Calculated properties

Formula  Symmetry  System  Method  Remark  Formation enthalpy [eV]
trigonal Ba2Rh  P-3m1  neutral point defect Rh_i, Rh-rich limit, 36-atom supercell  LDA  doubtful: it includes the strain energy of another functional's geometry  0.73
Y6As3TeS2  C2/m  neutral As vacancy (site 2 of 2), 36-atom cell, from the pure elements  LDA  doubtful: it includes the strain energy of another functional's geometry  4.09
LiIr2AgO6  R3  neutral Li vacancy, 40-atom cell, from the pure elements  GGA-PBEsol  -  3.66
tetragonal B2CoIr5Mg2  P4/mbm  neutral point defect Vac_Co, 40-site supercell, all Δμ = 0 relative to the elemental phases  N12  doubtful: it includes the strain energy of another functional's geometry  1.60
InAl3As2Sb2  Cmm2  neutral Sb-on-In antisite, 32-atom cell, from the pure elements  SCAN+rVV10  doubtful: it includes the strain energy of another functional's geometry  1.69
monoclinic B2MoNi  P21/m  neutral point defect H_i, 32-site supercell, all Δμ = 0 relative to the elemental phases  GGA-PBEsol  -  0.91
orthorhombic Mo3Te8V  Pmm2  neutral interstitial vanadium, 24-site supercell, all Δμ = 0 relative to the elemental phases  r²SCAN+rVV10  -  0.12
monoclinic Si3TaTi2  P2/m  neutral point defect Vac_Si (next to 4 Si, 4 Ta and 4 Ti), 36-site supercell, all Δμ = 0 relative to the elemental phases  GGA-PBEsol  -  2.17
monoclinic Cu4Si2Y3  C2/m  neutral point defect Vac_Y (site 2 of 2), 27-site supercell, all Δμ = 0 relative to the elemental phases  PET-OMat-S (machine-learned potential)  -  3.79
triclinic MoSeTe3Ti  P-1  neutral point defect Vac_Se, 24-site supercell, all Δμ = 0 relative to the elemental phases  SevenNet-l3i5 (machine-learned potential)  doubtful: it includes the strain energy of another functional's geometry  2.43
hexagonal As4CaRh6  P-6m2  neutral point defect H_i, 33-site supercell, all Δμ = 0 relative to the elemental phases  HSE  doubtful: it includes the strain energy of another functional's geometry  0.60
BaPtAl2  R3m  neutral Ba vacancy, 32-atom cell, from the pure elements  HSE  doubtful: it includes the strain energy of another functional's geometry  1.72